First-principles data

r2SCAN predicts that a neutral gallium antisite on the aluminum site (9-fold site) in monoclinic Ca-Ga-Al compound Ca2GaAl2 (space group C2/m) (relative to the pure elements, supercell of 30 atoms) has a ΔE_f of -0.6 eV.